Calculated properties

HSE06 predicts that the Si_Zr-C_O associate in monoclinic zirconium oxide (space group P21/c) (charge +3, spin 1/2, on the O site with 3 Zr at a mean 2.09 Å, about C1 symmetry, nucleus: Zr with 7 O at 2.03 to 2.35 Å, 3.37 Å from the atom with the most spin) (remark: the isotropic part is numerically unsure by about 3 MHz; the isotropic part lacks core polarization) has an a_iso(⁹¹Zr) of -5.68 MHz.
PBEsol on HSE06 geometries gives the C_O-C_O associate in ordered Hf0.5Zr0.5O2 (space group Pc) (polar orthorhombic phase, Hf and Zr in alternate (001) planes, charge -1, spin 1/2, on the O site with 2 Hf and 2 Zr at a mean 2.19 Å and the O site with 2 Hf and 2 Zr at a mean 2.19 Å, about C1 symmetry, nucleus: Zr with 6 O at 2.04 to 2.76 Å and 2 C at 2.17 to 2.21 Å, 2.21 Å from the atom with the most spin) (remark: hardly checked against measurements for such a metal; this charge is never the stable one; the isotropic part is numerically unsure by about 3 MHz; the isotropic part lacks core polarization) an a_iso(⁹¹Zr) of 9.12 MHz.